Calculated properties

Compound & Case & Method & Remark & Result \\
\hline
the reaction Ru(dmbd)(CO)3* → Ru(CO)3* + dmbd* on Ru(0001) precovered with 3.8 NH per nm² & 1.59 nm² cell, dmbd: 2,3-dimethylbutadiene & RPBE//rev-vdW-DF2 & a lower path may have been missed; only an estimate, as no saddle converged & activation energy (Ea) relative to the adsorbed reactant state 1.77 eV; Ea,app (from the gas-phase reactant) 1.68 eV \\
reaction MoO2(acac)2* → MoO2(acac)* + acac* on Mo(110) precovered with 9.1 H per nm² & 1.75 nm² cell, acac: acetylacetonate & RPBE//rev-vdW-DF2 & the barrier may be too high, as the path starts above the reactants' lowest state; the path may rise further; only an estimate, as no saddle converged & activation energy (Ea) relative to the adsorbed reactant state 1.48 eV; Ea,app (from the gas-phase reactant) -0.74 eV \\
ligand dissociation Ir(CH3C(O)CC(CH3)O)(CO)2* → Ir(CO)2* + CH3C(O)CC(CH3)O* on the (111) facet of Ir & - & rev-vdW-DF2 & this method missed its lab check & activation energy (Ea) relative to the adsorbed reactant state 0.43 eV \\
CH2C(O)CHC(CH2)O* → CH2C(O)CHC(CH)O* + H* on Rh(111) precovered with 6.0 CO/nm² & supercell area of 1.01 nm² & rev-vdW-DF2 & this method missed its lab check on clean surfaces' barriers & activation energy (Ea) relative to the adsorbed reactant state 1.18 eV; reverse activation energy relative to the separately adsorbed products 0.57 eV; ETS(covered) − ETS(clean), both relative to the gas phase 0.39 eV \\